Calculated properties

GGA-PBEsol gives a (001)-oriented film of Cr₂TeO₆ (thickness of about 9 Å, with substitution of the outermost O by S) an average nearest-neighbor distance of 1.934 Å, a thickness d from the bottommost to the topmost atom of 9.776 Å and a distance from a substituted site to the nearest host atom in the film of 2.026 Å. r²SCAN predicts that a (001)-oriented TaPt₈ surface (I4/mmm, No. 139) (t_film = 5.9 Å) has an average nearest-neighbor distance of 2.709 Å, a height difference between the highest and lowest nuclei in the film of 3.916 Å and a minimum nearest-neighbour distance of 2.668 Å. HSE06 gives a (100)-oriented Ga₅As₃Sb₂ surface (I4̄m2, No. 119) (t_film = 8.3 Å) an average nearest-neighbor distance of 2.491 Å, a height difference between the highest and lowest nuclei in the film of 7.346 Å and a minimum nearest-neighbour distance of 2.426 Å. r2SCAN+rVV10 predicts that an isolated sheet of Ni₅SnSe₂ (I4/mmm, No. 139) (thickness 1 layer) has an average nearest-neighbor distance of 2.382 Å, a thickness d from the bottommost to the topmost atom of 6.552 Å and a cell parameter a of 3.653 Å. r²SCAN predicts that a (101̄0)-oriented Nb₂PtGa₃ surface (P6₃/mmc, No. 194) (t_film = 13.4 Å) has an average nearest-neighbor distance of 2.597 Å, a height difference between the highest and lowest nuclei in the film of 12.44 Å and a minimum nearest-neighbour distance of 2.363 Å. HSE06 predicts that a (112̄0)-oriented ScInSe₂ surface (R3m, No. 160) (t_film = 3.8 Å) has an average nearest-neighbor distance of 2.709 Å, a height difference between the highest and lowest nuclei in the film of 2.172 Å and a minimum nearest-neighbour distance of 2.570 Å. GGA-PBEsol predicts that a (010)-oriented ZnAl₃ surface (C2/m, No. 12) (t_film = 8.4 Å) has an average nearest-neighbor distance of 2.689 Å, a height difference between the highest and lowest nuclei in the film of 6.830 Å and a minimum nearest-neighbour distance of 2.640 Å. r²SCAN gives a (010)-oriented TaNbWSi₆ surface (Fmm2, No. 42) (t_film = 8.0 Å) an average nearest-neighbor distance of 2.530 Å, a height difference between the highest and lowest nuclei in the film of 6.391 Å and a minimum nearest-neighbour distance of 2.514 Å. HSE06 gives a (110)-oriented Fr₂NaFeCl₆ surface (Fm3̄m, No. 225) (t_film = 14.6 Å) an average nearest-neighbor distance of 2.679 Å, a height difference between the highest and lowest nuclei in the film of 14.44 Å and a minimum nearest-neighbour distance of 2.270 Å. r²SCAN predicts that a (001)-oriented BaRh₄Sn₆ surface (I4̄2m, No. 121) (t_film = 9.6 Å) has an average nearest-neighbor distance of 2.685 Å, a height difference between the highest and lowest nuclei in the film of 8.901 Å and a minimum nearest-neighbour distance of 2.559 Å. r²SCAN predicts that a (112̄0)-oriented wurtzite InBi surface (t_film = 7.1 Å) has an average nearest-neighbor distance of 2.913 Å, a height difference between the highest and lowest nuclei in the film of 5.301 Å and a minimum nearest-neighbour distance of 2.899 Å. r2SCAN+D3(BJ) gives an isolated sheet of Cu₂MoBr₆ (R3̄, No. 148) (layer count 2) an average nearest-neighbor distance of 2.367 Å, a thickness d from the bottommost to the topmost atom of 9.251 Å and an average layer-to-layer distance of 6.162 Å.